HSE06 on r2SCAN geometries run on amorphous In-Ga-Zn oxide (In:Ga:Zn = 1:4:1), O atom (bonded to 1 In and 2 Ga; 3.76 Å from the defect) at an O vacancy holding one H (charge +1; as H on metal; the missing O was bonded to 1 In and 2 Ga; nearest metals Ga at 2.1 Å, In at 2.5 Å, Ga at 2.6 Å, Ga at 3.2 Å and Ga at 3.4 Å) (remark: such values missed their lab check; a learned potential made the glass) finished: quadrupole coupling C_Q of ¹⁷O = 5.55 MHz